According to r2SCAN, LaYO3 (P-6m2) (+1.6% biaxial strain in the (0001) plane, other dimensions held) has a CBM effective mass of 0.56 m0.
According to r2SCAN, Ag3AsSe3 (R3c, No. 161) has a CBM effective mass of 0.37 m0.
According to r2SCAN+D3(BJ), C2H5N3O3 (Cc, No. 9) (at 3 GPa) has a CBM effective mass of 2.27 m0.
At the r2SCAN+D3(BJ) level, C5H4P2O3Se2 (P-1, No. 2) (remark: doubtful) shows a CBM effective mass of 3.00 m0.
According to vdW-DF, NaLi2Ba3SbBi2 (Ima2) has a CBM effective mass of 0.27 m0.
At the r2SCAN level, MgInGaSiO6 (R3) shows a CBM effective mass of 0.33 m0.
According to r2SCAN, Mg2In2Se3Te2 (P-3m1) (on the lattice of Mg2In2S3Te2) has a CBM effective mass of 0.27 m0.
According to r2SCAN, CsHI2 (I4/mcm, No. 140) (-0.5% uniaxial strain along [100]) has a CBM effective mass of 0.67 m0.
At the r2SCAN level, HgZnO2 (R-3m) (-1.6% biaxial strain in the (10-10) plane) (remark: doubtful: a label or description may not fit the structure that was computed) shows a CBM effective mass of 0.41 m0.
At the PBEsol level, Mo2Na8N4SO3 (P1, No. 1) (at 7.5 GPa) shows a CBM effective mass of 1.02 m0.
At the PBEsol level, Ag3NbSeTe3 (R3m) shows a CBM effective mass of 1.02 m0.
According to PBEsol, Zn3Mg4O7 (R3m, No. 160) (-1.5% biaxial strain in the (11-20) plane) has a CBM effective mass of 0.33 m0.